Simulation summary

| Crystal | Space group | Case | Method | Remark | Result |
|---|---|---|---|---|---|
| MgCd$_2$SeTe$_2$ | Cm, no. 8 | under 4 GPa | GW (G0W0@r2SCAN) | - | theoretical minimum direct energy gap 2.468 eV |
| La$_2$Cu$_2$I (lanthanum copper iodide) | P$\bar{6}$m2, no. 187 | - | SCAN | - | N(E) within ~0.2 eV of E$_F$ 0.634 states/eV per atom |
| MgAg2SiSe4 | I-4 | - | HSE06 | - | softest optical mode frequency at q = 0 (negative if unstable) 27.39 cm^-1 |
| MgYAlSn$_2$ intermetallic | P3m1, no. 156 | - | HSE06 | - | c$_{33}$ 97.09 GPa; c$_{44}$ 33.96 GPa; Poisson's ratio (Hill) 0.264; longitudinal wave velocity of the polycrystalline aggregate 4.558 km s⁻¹; polycrystalline transverse sound velocity 2.580 km s⁻¹; Debye temperature from elastic constants 288.0 K |
| Pb3SeTe2 | Immm | - | r²SCAN | - | softest optical mode frequency at q = 0 (negative if unstable) -48.64 cm^-1 |
| ordered Hf$_{0.5}$Ti$_{0.5}$B$_2$ | Pmmm, no. 47 | - | r²SCAN | - | theoretical band gap 0.00 eV |
| LaFeCoP$_2$ (lanthanum iron cobalt phosphide) | I$\bar{4}$m2, no. 119 | - | r²SCAN | - | c$_{33}$ 162.2 GPa; c$_{44}$ 75.38 GPa; Poisson's ratio (Hill) 0.246; longitudinal wave velocity of the polycrystalline aggregate 6.085 km s⁻¹; polycrystalline transverse sound velocity 3.534 km s⁻¹; Debye temperature from elastic constants 465.1 K |
| MoPd4 | I4/m | +2% biaxial strain in the (001) plane | r²SCAN | - | a-axis length 6.330 Å; c 3.749 Å; density ρ 11.53 g/cm^3; mean nearest-neighbor separation 2.713 Å; minimum first-shell coordination distance d$_{min}$ of Pd 2.713 Å; longest Pd bond length in the first coordination shell 2.913 Å |
| ordered Sc$_{0.5}$Al$_{0.5}$N | I4$_1$/amd, no. 141 | (110) biaxial strain, ε$_∥$ = -4.5%, ε$_⊥$ = 0 | HSE06 | - | theoretical minimum direct energy gap 1.741 eV; energy difference ΔE with respect to the unstrained lattice 89.44 meV atom⁻¹; average of the two in-plane principal stresses (tension taken as positive) -35.17 GPa |
| GaAl$_2$N$_3$ (gallium aluminum nitride) | Imm2, no. 44 | -1% equibiaxial strain in (001) | r²SCAN | - | energy difference ΔE with respect to the unstrained lattice 2.080 meV atom⁻¹; average of the two in-plane principal stresses (tension taken as positive) -3.012 GPa |
| Ba$_2$HfS$_4$ (barium hafnium sulfide) | I4/mmm, no. 139 | -1.5% equibiaxial strain in (001) | PBEsol | - | energy difference ΔE with respect to the unstrained lattice 5.673 meV atom⁻¹; average of the two in-plane principal stresses (tension taken as positive) -2.361 GPa |
| CsCl-type IrAl | - | uniaxial [001] strain of -2.25%, laterally clamped | PET-OMat-S (machine-learned potential) | without LO-TO splitting | top zone-centre optical mode 295 cm^-1 |